Simulation summary

## bare Mo(110), surface Mo atom (bonded to H and 10 Mo, and to C of the adsorbate; 0.1 Å above the adsorbate-free surface's top heavy atom; one of 2 alike) beside the adsorbed product of the step Me* → CH2* + H* (earlier: Me is adsorbed alone), coverage 0.89 per nm²
RPBE ΔSCF on r2SCAN+rVV10 geometries results
remark: the product may have lower forms
Mo 3d5/2 core-level binding energy relative to E_F (calibrated against one experimental peak): 227.82 eV
XPS chemical shift of Mo 3d5/2 from the substrate component: -0.08 eV